First-principles data

compound & space group & case & theory & aluminum-27 nuclear quadrupole coupling eQV_zz/h [MHz] & spin density integrated over the atom's Voronoi cell [electrons] \\
\hline
wurtzite AlN & P63mc & Li on Al's site next to Sc on Al's site, charge 0, spin 1, about Cs symmetry, nucleus: Al with 4 N at 1.87 to 1.88 Å, 1.88 Å from the atom with the most spin, mean of 2 alike & PBEsol on HSE06 geometries & 2.61 & -0.001 \\
α-Al$_{2}$O$_{3}$ & #167 & vacancy-gallium pair ($\mathrm{Vac_{Al}}$–$\mathrm{Ga_{Al}}$), charge -1, spin 1, about C1 symmetry, nucleus: Al with 6 O at 1.83 to 1.96 Å, 8.25 Å from the atom with the most spin & r2SCAN on HSE06 geometries & -1.83 & -0.007 \\